DFT results

Compound & Symmetry & System & Functional & Remark & Result & experiment \\
\hline
orthorhombic Al1 As4 Ga3 & Amm2, No. 38 & at 2 gigapascals & PET-OMat-S (machine-learned potential) & - & lowest zone-centre optic mode frequency (negative when imaginary) 52.81 cm⁻¹ & - \\
orthorhombic Ge7 Si1 & Amm2, No. 38 & - & Tersoff (force field) & - & lowest zone-centre optic mode frequency (negative when imaginary) 109.8 cm⁻¹ & - \\
tetragonal Pb3 Si1 & P$\bar{4}$m2, No. 115 & - & SevenNet-0 (machine-learned potential) & doubtful: it relaxed to a cell whose proportions differ from the given one's by over 8% & lowest zone-centre optic mode frequency (negative when imaginary) 25.41 cm⁻¹ & - \\
In7AlN6Sb2 & Pm & - & PET-OMat-S (machine-learned potential) & - & lowest zone-centre optic mode frequency (negative when imaginary) 34.02 cm⁻¹ & - \\
tetragonal tungsten disilicide & P4/mmm, No. 123 & - & r2SCAN & - & lowest zone-centre optic mode frequency (negative when imaginary) 207.7 cm⁻¹ & - \\
Ba2HfNbO6 & P4/mmm & - & r2SCAN & - & lowest zone-centre optic mode frequency (negative when imaginary) 90.59 cm⁻¹ & - \\
cubic palladium silicide & Fm$\bar{3}$m, No. 225 & - & PBE & - & lowest zone-centre optic mode frequency (negative when imaginary) 181.0 cm⁻¹ & - \\
trigonal As1 Ga3 P1 Sb1 & P3m1, No. 156 & - & PET-OMAD-S (machine-learned potential) & - & lowest zone-centre optic mode frequency (negative when imaginary) 46.57 cm⁻¹ & - \\
tetragonal Nb2 O10 Ta1 V1 & P$\bar{4}$, No. 81 & - & MACE-MPA-0 (machine-learned potential) & doubtful & lowest zone-centre optic mode frequency (negative when imaginary) 33.14 cm⁻¹ & - \\
rhombohedral H1 Li1 O6 V2 & R3, No. 146 & - & PBE & - & lowest zone-centre optic mode frequency (negative when imaginary) -1504 cm⁻¹ & - \\
IrRu3O8 & Cmmm & - & GFN1-xTB (tight binding) & - & lowest zone-centre optic mode frequency (negative when imaginary) 140.4 cm⁻¹ & - \\
rhombohedral zinc metasilicate & R32, No. 155 & - & SevenNet-0 (machine-learned potential) & - & lowest zone-centre optic mode frequency (negative when imaginary) 73.16 cm⁻¹ & - \\
Co4Pd3Ni & Amm2 & - & PET-OMat-S (machine-learned potential) & - & lowest zone-centre optic mode frequency (negative when imaginary) 84.19 cm⁻¹ & - \\
orthorhombic Hf2 Nb1 O8 Ti1 & Pmmm, No. 47 & - & PET-OMat-S (machine-learned potential) & - & lowest zone-centre optic mode frequency (negative when imaginary) -177.3 cm⁻¹ & - \\
orthorhombic Nb1 O6 Sr2 Zr1 & Pmm2, No. 25 & - & MACE-MPA-0 (machine-learned potential) & - & lowest zone-centre optic mode frequency (negative when imaginary) -49.99 cm⁻¹ & - \\
molybdenum disulphide & - & nanosheet, biaxial strain ε$_{∥}$ = +2.4% & BLYP & - & lowest zone-centre optic mode frequency (negative when imaginary) 252.9 cm⁻¹ & - \\
hexagonal Ge1 Pd6 Si1 Sn1 & P$\bar{6}$, No. 174 & - & MACE-MPA-0 (machine-learned potential) & - & lowest zone-centre optic mode frequency (negative when imaginary) 46.21 cm⁻¹ & - \\
tantalum diselenide & - & nanosheet & PET-OMat-S (machine-learned potential) & - & lowest zone-centre optic mode frequency (negative when imaginary) 135.2 cm⁻¹ & - \\
hexagonal N2 Ta1 Zr1 & P$\bar{6}$, No. 174 & - & SevenNet-l3i5 (machine-learned potential) & - & lowest zone-centre optic mode frequency (negative when imaginary) 110.7 cm⁻¹ & - \\
tetragonal Al1 Ga1 P2 & P$\bar{4}$m2, No. 115 & -0.8% (100) biaxial strain & PBEsol & - & lowest zone-centre optic mode frequency (negative when imaginary) 114.2 cm⁻¹; ε$_{∞}$ (isotropic average) 9.432; static refractive index n(0) averaged over directions 3.071 & - \\
orthorhombic iron diantimonide & Pnnm, No. 58 & - & PET-OMat-S (machine-learned potential) & - & lowest zone-centre optic mode frequency (negative when imaginary) 89.22 cm⁻¹ & - \\
Ga2AlAs3 & P3m1 & -2.4% biaxial strain in the (10-10) plane & PBE & - & lowest zone-centre optic mode frequency (negative when imaginary) 51.43 cm⁻¹ & - \\
Ba2BiNbO6 & P4/mmm & - & SevenNet-0 (machine-learned potential) & - & lowest zone-centre optic mode frequency (negative when imaginary) -211.1 cm⁻¹ & - \\
rhombohedral La1 Sm1 & R$\bar{3}$m, No. 166 & - & PET-OMat-S (machine-learned potential) & - & lowest zone-centre optic mode frequency (negative when imaginary) 33.39 cm⁻¹ & - \\
InSbSeTe2 & - & sheet, +6% biaxial strain in its plane & revPBE & - & lowest zone-centre optic mode frequency (negative when imaginary) -40.86 cm⁻¹ & - \\
orthorhombic Al1 As2 In2 Sb1 & Imm2, No. 44 & using the In$_{2}$GaSbAs$_{2}$ cell parameters & PET-OMat-S (machine-learned potential) & - & lowest zone-centre optic mode frequency (negative when imaginary) 53.36 cm⁻¹ & - \\
trigonal Mo2 S1 Se2 Te1 & P3m1, No. 156 & -0.8% (0001) biaxial strain & PBE+D3(BJ) & - & lowest zone-centre optic mode frequency (negative when imaginary) 31.71 cm⁻¹ & - \\
cubic N4 Sc1 Sn3 & Pm$\bar{3}$m, No. 221 & - & MACE-MPA-0 (machine-learned potential) & - & lowest zone-centre optic mode frequency (negative when imaginary) -173.8 cm⁻¹ & - \\
cubic Mo2 Nb1 Ta1 & Fm$\bar{3}$m, No. 225 & - & PET-MAD-S 1.6 (machine-learned potential) & - & lowest zone-centre optic mode frequency (negative when imaginary) 161.9 cm⁻¹ & - \\
TiCuNiAl & P4mm & - & PET-OMat-S (machine-learned potential) & - & lowest zone-centre optic mode frequency (negative when imaginary) 144.8 cm⁻¹ & - \\
cubic thallium(I) chloride & Fm$\bar{3}$m, No. 225 & uniaxial [001] strain of +1.5% & PBE & - & lowest zone-centre optic mode frequency (negative when imaginary) 49.47 cm⁻¹; ε$_{∞}$ (isotropic average) 4.007 & unstrained TlCl (Pm-3m): electronic permittivity 5.1 (table mostly at 300 K) \\
tetragonal Al1 Ga2 P4 Sb1 & P$\bar{4}$m2, No. 115 & - & GFN1-xTB (tight binding) & - & lowest zone-centre optic mode frequency (negative when imaginary) -57.77 cm⁻¹ & - \\